First-principles data

LDA gives PtSn2Nb2S10 (P-3m1, No. 164) a near-Fermi-level density of states (DOS, window half-width ≈ 0.4 eV) of 0.272 states/eV per atom.

rVV10 predicts that TaSn3SSe7 (P3m1, No. 156) (+0.5% biaxial strain parallel to (0001)) has a near-Fermi-level density of states (DOS, window half-width ≈ 0.4 eV) of 0.267 states/eV per atom, an E(ε) − E(0) of 0.495 meV atom⁻¹ and an average in-plane normal stress (+ tensile, − compressive) of 0.577 GPa.